Calculated properties

[r2SCAN+rVV10] RbAg3TeSe (C2/m): Rb 4p orbital occupancy per atom = 6.0, mean energy of the filled rubidium 4p states measured from the valence band edge = -11.59 eV, Ag 4d orbital occupancy per atom = 9.9, mean energy of the filled silver 4d states measured from the valence band edge = -4.29 eV, Te 5s orbital occupancy per atom = 1.8, mean energy of the filled tellurium 5s states measured from the valence band edge = -11.21 eV